| formula | symmetry | case | functional | remark | result |
|---|---|---|---|---|---|
| reaction Al(CH3)2(Cp)* → Al(CH3)(Cp)* + CH3* on Al-terminated RuAl(100) | - | - | RPBE//rev-vdW-DF2 | - | energy barrier for the surface reaction from the adsorbed initial state 0.77 eV; transition-state energy relative to the gas-phase reactant 0.56 eV |
| perovskite-type SrTiO3 | - | sp. gr. R3c, zero applied stress, pseudo-cubic basis with c ≥ b ≥ a | DFT (PBEsol) | not checked against measurements; functionals disagree on whether it's polar; its symmetry isn't settled; omits the quantum motion that keeps real SrTiO3 non-polar | average Ti polar off-centering along a 0.050 Å; average polar shift of Ti in the b direction 0.050 Å; average Ti polar off-centering along c 0.052 Å |
| substitutional rhodium on an tantalum site in a-Ta39Al14N47 | - | mean value over the sites sampled | r2SCAN meta-GGA | not checked against measurements; a learned potential made the glass; some hops don't start from their lowest state; sites were chosen for an easy hop of the host's atom | energy barrier for hopping into an adjacent Ta vacancy 1.47 eV |
| NiAl (110) surface, bare before adsorption, with 17.3 × 10¹⁴ H atoms/cm² adsorbed | - | 0.92 nm² surface cell | r2SCAN+rVV10 | this method missed its lab check on level shifts | surface work function 4.51 eV; modification-induced work function change, ΔΦ -0.37 eV |
| CuCl2(001) slab | - | reaction Cu* + Cl* + Hacac(g) → Cu(acac)* + HCl(g) at a top Cu atom (originally bonded to 4 Cl), 1.67 nm² surface cell | RPBE//r2SCAN+rVV10 | not checked against measurements; a lower magnetic state may exist; its electronic state is in doubt | reaction energy of the ligand uptake step 1.20 eV |
| gas-phase reaction AlBrCl2 → AlCl2 + Br | - | - | ωB97M-V//PBE0-D3(BJ) | not checked against measurements | reaction enthalpy at 298 K 410.2 kJ/mol |
| Si(001)-(2×1) with SB steps having rebonded edges and Cl passivation away from the reaction site | - | reaction H* + H* → H2(g) (recombinative desorption) at two neighbouring rebonded atoms at a step's foot (Ge-H and Ge-H), 4.73 nm² surface cell | HSE06-D3(BJ)//r2SCAN+rVV10 | not checked against measurements; a state with two lone dangling bonds may have a lower, spin-polarized form | reaction energy to the separated products 1.74 eV; ΔE_r to the adsorbed product state, prior to desorption 1.65 eV; desorption energy of the volatile product 0.09 eV |
| the reaction Al(CH3CH(CH2)CH3)(iPr-amd)* → Al(CH3CH(CH2)CH3)* + iPr-amd* on Al-terminated θ-CuAl2(001) | - | iPr-amd: N,N'-diisopropylacetamidinate | optB88-vdW//rev-vdW-DF2 | this method puts whole depositions too far uphill | reaction energy E_rxn, non-interacting separate adsorbates 0.32 eV |
| SiI3OCH3(a) → SiI2OCH3(a) + I(a) on the Si-terminated (10-12) face of TaSi2 | - | - | RPBE//rev-vdW-DF2 | not checked against measurements; the surface itself rearranges | reaction energy E_rxn, non-interacting separate adsorbates -1.16 eV |
| 4H-SiC | P63mc | complex formed by a C vacancy defect and C-site O (VC–OC), 4H polytype, charge +1, spin 1/2, on the hexagonal site of C and the quasi-cubic site of C, about Cs symmetry, nucleus: Si with 4 C at 1.88 to 1.93 Å, 3.12 Å from the atom with the most spin, mean of 2 alike | DD-PBE0 on HSE06 geometries | - | atomic spin population (Voronoi partitioning) 0.006 electrons |
| aqueous In(OH)F(H2O)-NHIn(OH)2(H2O) + HF + H3O⁺ reaction (In–N cleavage, InN cluster model) | - | route starting with metal binding of the new group, in 1 M pre-associated etchant with 3 extra explicit solvent waters | ωB97M-V/SMD//B3LYP-D4 | this method missed its lab check; the metal has fewer neighbors than in many solids, so may react far more easily than its film; the metal may hold too few waters; ωB97M-V's barriers on metals are below measured ones; forms with a further bridge, which can be much lower, were left out | contribution of the gas-phase electronic energy to Δ‡G at T = 25 °C 112.4 kJ/mol; continuum solvation contribution to the Gibbs energy of activation at 25 °C -31.8 kJ/mol; ZPE contribution to ΔG‡ at 25 °C -0.6 kJ/mol; thermal enthalpy term in the activation free energy at 25 °C -2.3 kJ/mol; −TΔ‡S (25 °C) 4.4 kJ/mol |
| amorphous SiO2 with 4.1 OH per nm² | - | reaction [C2H3O2]* + Hf(NMe2)4 → NMe2* + [C2H3O2]Hf(NMe2)3 (Hf(NMe2)4 = tetrakis(dimethylamido)hafnium) at a full inhibitor layer of acetic acid (bound by AcOH + OH* → C2H3O2* + H2O; 3.4 per nm²), 1.45 nm² cell | optB88-vdW//r2SCAN+rVV10 | not checked against measurements; one patch of a glass that a learned potential made; the slab has a lower form | reaction energy with the products still adsorbed, referenced to the separated reactants -2.03 eV; reaction energy from the separated reactants to the separated products -0.71 eV |